Relaxed structures from a DFT study of these cases:
- an O vacancy with added H near the interface of amorphous ZrO2 on amorphous Al2O3
- an O vacancy near the interface of amorphous ZrO2 on amorphous Al2O3

They can include metastable forms and reference structures, such as a clean host or a free molecule. Learned potentials proposed many of the starting structures, and made any amorphous part.

A periodic cell (Al52HO157Zr40, charge -1), relaxed in HSE06:
250
Lattice="11 0 0 0 11 0 0 0 23.5601" pbc="T T T"
Al 3.278 7.132 0.094
O 0.712 4.506 0.156
Zr 0.023 6.553 0.18
Zr 4.632 2.222 0.419
Zr 1.109 9.464 0.395
O 9.61 3.083 0.53
O 7.127 7.273 0.466
O 2.296 0.146 0.574
O 3.73 5.406 0.552
Zr 8.13 1.774 0.81
O 10.096 8.276 1.058
Zr 8.04 8.925 1.067
Zr 4.484 9.968 1.059
O 1.669 7.556 1.253
O 4.38 7.749 1.43
O 8.605 10.929 1.371
O 7.412 5.001 1.595
O 0.868 1.955 1.669
O 6.312 9.815 1.754
Zr 5.33 5.752 1.898
O 4.331 1.041 1.98
O 4.989 3.633 1.988
O 10.23 5.849 2.101
Zr 0.01 3.818 2.177
O 0.736 9.825 2.373
O 6.936 1.584 2.52
O 3.298 9.837 2.684
Zr 2.074 0.582 2.756
O 1.592 4.32 3.126
Zr 10.63 8.072 3.068
O 8.486 8.948 3.109
Zr 2.984 7.9 3.257
Zr 8.275 5.344 3.406
O 3.926 6.098 3.37
O 6.639 6.705 3.354
Zr 7.414 10.789 3.473
Zr 5.191 2.336 3.57
O 9.486 3.612 3.563
O 1.24 7.123 3.89
O 9.091 0.747 4.126
O 3.306 1.543 4.11
O 6.945 3.906 4.18
O 0.974 0.741 4.442
O 9.386 6.955 4.366
O 6.043 9.555 4.44
Zr 2.713 4.936 4.644
O 4.437 3.85 4.687
Zr 7.456 7.956 4.847
O 6.535 1.382 5.025
Zr 8.36 2.49 4.987
O 10.857 8.961 4.969
O 3.473 8.378 5.13
Zr 10.384 10.846 5.498
O 7.537 5.97 5.635
O 8.425 9.733 5.598
O 1.857 3.369 5.684
Zr 2.328 1.376 5.96
Zr 5.865 4.72 5.955
O 1.619 5.911 6.115
Zr 10.921 7.145 6.064
Zr 4.785 9.457 6.148
O 4.136 0.425 6.325
O 9.984 1.912 6.256
O 10.23 5.165 6.279
O 4.164 5.856 6.383
O 7.734 3.491 6.647
O 6.524 8.32 6.627
O 1.248 10.86 6.733
O 4.933 3.284 7.191
Zr 0.754 4.122 7.23
O 1.131 8.089 7.414
Zr 8.527 5.259 7.492
O 9.893 10.455 7.548
Zr 5.723 1.437 7.553
Zr 2.91 6.875 7.62
O 9.403 7.301 7.596
Zr 7.81 9.726 7.552
O 7.755 0.833 7.684
O 1.557 2.285 7.928
O 6.46 5.347 7.903
O 3.782 8.718 7.928
O 5.831 10.348 7.885
Zr 9.551 1.604 8.26
O 10.023 3.716 8.4
Zr 0.717 9.869 8.426
O 1.514 5.467 8.495
O 4.076 1.059 8.94
Zr 5.15 4.33 9.018
O 6.217 2.523 9.224
O 4.043 6.118 9.376
O 10.95 0.68 9.519
O 8.616 5.575 9.511
O 8.333 9.234 9.455
Zr 4.366 10.036 9.521
O 3.295 3.634 9.667
O 2.214 10.445 9.713
Zr 2.293 1.83 9.789
Zr 9.453 7.447 9.915
O 0.04 8.692 9.96
O 8.941 2.186 10.098
O 5.723 8.55 10.212
Zr 2.272 5.365 10.433
O 2.252 7.419 10.504
O 5.92 0.045 10.59
O 0.886 3.741 10.636
Zr 9.626 4.058 10.588
Zr 5.604 1.943 11.072
O 5.592 4.106 11.057
O 10.563 6.057 11.1
Zr 7.223 9.584 11.16
Zr 4.273 7.355 11.265
O 3.724 9.356 11.396
Zr 10.194 0.827 11.459
O 3.708 1.67 11.487
Zr 1.645 9.097 11.483
O 8.418 7.843 11.594
O 1.309 1.436 11.727
O 8.257 0.308 11.933
O 8.246 4.475 12.114
O 10.184 2.718 12.21
Al 0.876 3.221 12.347
Al 6.529 4.878 12.266
O 6.105 6.584 12.286
O 10.966 10.119 12.33
O 3.097 5.692 12.353
Al 2.727 1.243 12.924
O 6.47 2.092 12.901
Al 10.63 6.245 12.856
Al 7.505 7.369 13.126
H 0.656 7.541 13.079
O 6.947 9.119 13.172
O 0.527 4.775 13.284
O 2.119 10.486 13.448
Al 8.123 1.331 13.482
O 2.154 2.902 13.564
O 9.007 6.318 13.714
O 4.233 0.67 13.854
O 9.826 0.756 13.872
Al 3.024 6.451 13.914
O 6.622 4.6 14.029
Al 8.398 4.549 14.112
Al 0.317 10.68 14.071
O 3.566 8.167 14.239
Al 5.637 1.543 14.384
O 8.656 2.827 14.428
Al 3.58 10.029 14.459
O 7.038 0.48 14.709
Al 1.472 4.07 14.847
O 4.49 5.883 14.779
Al 6.875 9.712 14.837
O 6.783 7.357 14.948
O 0.84 1.182 15.123
Al 10.21 2.111 15.101
O 1.987 5.807 15.243
Al 5.486 4.596 15.348
Al 4.966 7.596 15.276
O 10.819 9.633 15.411
O 5.206 9.527 15.464
O 5.257 2.814 15.578
O 10.814 3.8 15.559
O 8.234 9.19 15.843
O 8.412 5.194 15.989
O 3.071 10.792 15.986
Al 8.206 7.313 16.096
Al 2.183 1.328 16.239
O 2.377 3.182 16.178
O 9.976 7.072 16.392
O 9.609 1.216 16.509
Al 10.213 5.167 16.626
Al 9.329 10.42 16.553
Al 0.05 8.45 16.695
O 4.36 7.402 16.915
Al 2.219 6.222 16.999
O 5.865 4.873 17.1
Al 4.359 10.309 17.201
O 1.621 7.901 17.345
Al 5.5 2.415 17.352
O 5.279 0.75 17.487
Al 7.648 4.652 17.541
O 0.688 5.491 17.548
O 7.244 2.843 17.571
O 7.372 7.155 17.7
Al 8.502 1.647 17.772
O 10.354 9.694 17.826
O 8.03 10.967 17.84
O 2.458 1.535 17.949
Al 2.514 3.373 17.97
O 9.56 4.363 18.132
O 3.175 5.174 18.066
Al 5.644 7.642 18.056
O 5.559 9.366 18.235
O 2.976 10.058 18.407
O 4.379 3.168 18.595
Al 4.879 4.983 18.644
Al 2.138 8.639 18.881
Al 6.918 10.222 18.935
O 1.145 3.541 19.149
Al 0.125 5.046 19.239
O 9.13 2.047 19.338
O 7.608 5.109 19.278
O 5.305 6.575 19.384
Al 10.687 10.365 19.436
Al 2.667 0.494 19.455
Al 8.021 6.935 19.478
O 9.752 6.816 19.674
O 7.674 8.818 19.721
O 0.843 0.622 19.758
Al 8.798 3.823 19.794
O 0.676 8.967 19.84
O 1.132 6.225 20.171
O 3.04 7.911 20.18
O 6.692 0.409 20.295
Al 0.976 2.3 20.4
O 2.728 1.99 20.476
O 5.32 4.424 20.458
Al 3.953 3.205 20.588
Al 0.018 7.534 20.615
O 9.439 10.774 20.58
Al 8.25 1.268 20.722
O 10.238 4.221 20.758
O 3.73 10.623 20.766
O 7.799 3.024 21.044
Al 2.692 6.303 21.023
Al 5.707 6.067 21.189
O 7.261 6.936 21.185
Al 5.255 0.267 21.449
O 2.966 4.518 21.353
Al 7.237 8.669 21.429
Al 3.949 8.869 21.397
O 5.04 2.211 21.6
O 5.651 9.348 21.685
Al 6.355 3.449 21.85
O 4.31 6.941 21.946
O 0.435 2.407 22.11
O 0.05 8.044 22.312
Al 9.506 10.626 22.336
O 8.46 1.02 22.483
Al 10.329 3.846 22.576
O 6.369 5.057 22.598
O 8.384 9.296 22.599
O 1.937 6.34 22.667
O 9.401 5.49 22.958
Al 2.476 4.54 23.123
O 3.111 8.922 23.055
O 0.05 10.94 23.069
O 5.073 0.327 23.223
O 2.761 2.771 23.44
Al 1.257 1.535 23.502
O 6.565 2.678 23.495
Al 7.73 5.708 23.524

A periodic cell (Al52O158Zr40), relaxed in r2SCAN:
250
Lattice="11 0 0 0 11 0 0 0 23.5601" pbc="T T T"
Al 7.717 5.679 0.001
O 0.694 4.508 0.119
Zr 0 6.553 0.172
Zr 4.58 2.274 0.444
Zr 1.062 9.46 0.374
O 2.271 0.139 0.546
O 9.591 3.082 0.507
O 3.771 5.371 0.487
O 7.015 7.197 0.576
Zr 8.076 1.809 0.821
O 9.977 8.253 1.022
Zr 7.966 8.892 1.025
Zr 4.417 9.997 1.021
O 1.459 7.57 1.402
O 4.316 7.742 1.399
O 8.526 10.938 1.398
O 0.826 1.943 1.641
O 7.415 4.938 1.62
O 6.245 9.806 1.736
Zr 5.352 5.784 1.912
O 4.291 1.06 1.999
O 4.966 3.671 2.055
O 10.185 5.818 2.109
Zr 10.972 3.797 2.161
O 0.646 9.867 2.355
O 6.906 1.61 2.592
O 3.239 9.837 2.675
Zr 2.033 0.606 2.753
Zr 10.62 8.065 3.015
O 1.592 4.295 3.086
O 8.462 8.931 3.094
Zr 2.923 7.89 3.244
Zr 8.293 5.329 3.428
O 3.898 6.114 3.366
O 6.628 6.671 3.42
Zr 7.408 10.764 3.412
Zr 5.151 2.381 3.626
O 9.488 3.578 3.588
O 1.201 7.028 4.005
O 3.215 1.688 4.078
O 9.041 0.726 4.181
O 6.953 3.924 4.261
O 9.399 6.955 4.377
O 6.056 9.559 4.442
O 0.949 0.759 4.463
Zr 2.659 4.932 4.612
O 4.424 3.917 4.773
Zr 7.486 7.933 4.892
O 10.896 8.979 4.927
Zr 8.349 2.489 5.045
O 3.407 8.384 5.125
O 6.468 1.477 5.195
Zr 10.373 10.837 5.526
O 1.796 3.4 5.718
O 7.599 5.964 5.739
O 8.458 9.679 5.661
Zr 2.323 1.409 5.975
Zr 0.061 7.15 5.998
O 4.143 0.415 6.126
Zr 5.873 4.777 6.056
Zr 4.775 9.458 6.091
O 1.744 5.902 6.226
O 9.986 1.89 6.315
O 10.319 5.194 6.337
O 4.319 6.033 6.487
O 6.518 8.302 6.657
O 1.275 10.861 6.743
O 7.777 3.46 6.757
O 4.903 3.372 7.287
Zr 5.717 1.456 7.4
Zr 0.827 4.17 7.353
O 1.167 8.126 7.411
Zr 8.592 5.229 7.57
Zr 7.794 9.724 7.586
O 9.896 10.45 7.599
O 7.757 0.823 7.737
Zr 3.007 6.912 7.702
O 9.443 7.297 7.684
O 5.795 10.367 7.791
O 1.569 2.313 7.974
O 3.774 8.785 8.019
O 6.54 5.333 8.066
Zr 9.506 1.692 8.313
O 10.057 3.74 8.439
Zr 0.719 9.934 8.418
O 3.926 0.991 8.632
O 1.602 5.584 8.662
O 6.174 2.408 9.184
Zr 5.248 4.292 9.191
O 8.361 9.13 9.502
Zr 4.352 10.16 9.501
O 10.82 0.763 9.614
O 8.763 5.569 9.638
O 4.036 6.175 9.569
Zr 2.379 1.853 9.818
Zr 9.553 7.447 9.787
O 2.139 10.523 9.784
O 3.368 3.623 9.87
O 0.204 8.577 9.931
O 8.878 2.356 10.288
O 6.169 10.895 10.265
O 5.793 8.393 10.444
O 0.855 3.693 10.538
Zr 2.18 5.216 10.602
Zr 9.835 4.169 10.807
Zr 6.139 1.75 11.1
O 6.004 3.932 11.095
O 4.144 1.242 11.18
O 2.224 7.235 11.151
Zr 7.249 9.488 11.21
O 3.647 9.296 11.305
O 10.677 6.087 11.354
Zr 4.38 7.34 11.505
Zr 1.579 9.086 11.484
Zr 9.989 1.026 11.554
O 8.681 7.844 11.748
O 1.782 1.529 11.875
O 7.932 0.557 11.988
O 10.941 10.351 11.974
O 3.593 5.463 12.178
O 6.232 6.437 12.33
O 8.519 4.502 12.405
O 10.532 2.703 12.505
Al 6.728 4.724 12.451
Al 3.212 0.722 12.651
Al 10.063 7.085 12.7
O 6.267 2.151 13.13
Al 1.234 2.654 13.117
O 0.274 8.242 13.147
O 6.972 9.074 13.224
Al 7.396 7.329 13.308
O 2.103 10.212 13.361
O 4.648 10.889 13.396
O 1.706 4.275 13.601
Al 7.808 1.274 13.715
O 3.894 7.94 13.722
Al 3.005 5.52 13.818
Al 0.071 9.968 13.763
O 9.646 0.399 13.865
O 3.365 1.919 14.033
O 8.903 6.564 13.964
O 6.822 4.529 14.218
Al 5.168 1.391 14.349
Al 3.662 9.735 14.314
Al 8.666 4.515 14.351
O 8.663 2.664 14.507
O 0.882 1.808 14.705
O 4.474 5.513 14.768
O 6.761 0.421 14.878
Al 10.137 1.772 14.91
Al 6.692 9.655 14.898
O 6.625 7.284 14.999
Al 4.829 7.307 15.136
O 10.422 4.484 15.175
O 2.045 6.129 15.231
Al 5.573 4.35 15.418
Al 1.171 4.562 15.366
O 5.052 9.276 15.544
O 10.808 9.686 15.489
Al 2.481 1.625 15.719
O 3.261 10.922 15.715
O 5.205 2.623 15.751
O 8.132 9.177 15.833
O 2.295 3.454 16.138
Al 8.11 7.313 16.096
O 8.299 5.312 16.152
O 9.743 1.187 16.517
O 9.873 7.197 16.551
Al 9.25 10.394 16.576
Al 10.064 5.419 16.703
O 4.153 7.2 16.807
Al 0.025 8.496 16.782
Al 2.426 6.374 16.997
O 5.801 4.862 17.139
Al 4.277 10.29 17.106
O 0.77 5.406 17.273
Al 5.538 2.28 17.477
O 1.552 7.901 17.451
O 2.598 1.583 17.612
O 7.269 2.867 17.601
Al 7.528 4.711 17.623
Al 8.586 1.698 17.746
O 7.239 7.187 17.688
O 7.976 0.057 17.778
O 5.352 0.594 17.765
Al 2.536 3.373 17.91
O 10.26 9.697 17.875
Al 5.49 7.575 17.956
O 9.649 4.476 18.194
O 3.126 5.169 18.166
O 5.373 9.268 18.167
O 2.856 10.096 18.24
O 4.399 3.135 18.618
Al 4.832 4.949 18.677
Al 6.648 10.395 18.76
Al 2.076 8.723 18.92
O 1.139 3.495 19.048
Al 0.202 4.985 19.143
Al 2.64 0.586 19.21
O 9.149 2.112 19.338
O 7.612 5.182 19.324
O 5.219 6.569 19.343
Al 7.931 7.12 19.431
Al 10.641 10.416 19.433
O 0.819 0.692 19.553
O 7.512 9.005 19.612
O 9.64 7.057 19.666
Al 8.816 3.902 19.824
O 0.66 9.064 19.913
O 1.065 6.266 20.085
O 3.003 7.944 20.161
O 6.627 0.491 20.278
O 2.699 2.007 20.334
Al 0.932 2.298 20.342
O 5.287 4.443 20.466
Al 3.912 3.219 20.571
Al 10.957 7.594 20.601
O 3.69 10.662 20.64
O 9.427 10.848 20.601
Al 8.211 1.305 20.703
O 10.292 4.262 20.747
Al 2.64 6.316 20.963
O 7.802 3.071 21.055
Al 5.717 6.108 21.138
O 7.18 7.094 21.123
O 2.886 4.527 21.307
Al 7.153 8.834 21.317
Al 3.893 8.948 21.347
Al 5.179 0.339 21.419
O 4.987 2.256 21.607
O 5.567 9.433 21.725
Al 6.328 3.483 21.837
O 4.307 6.949 21.893
O 0.406 2.378 22.061
O 0.046 8.061 22.32
Al 9.44 10.659 22.35
O 8.375 1.042 22.495
Al 10.319 3.847 22.548
O 6.405 5.105 22.542
O 8.306 9.322 22.572
O 1.948 6.378 22.668
O 9.368 5.493 22.949
O 3.066 8.906 23.029
Al 2.451 4.548 23.094
O 10.987 10.957 23.089
O 4.992 0.39 23.21
O 2.707 2.771 23.41
Al 1.216 1.518 23.471
O 6.517 2.738 23.51
Al 3.413 7.099 23.519
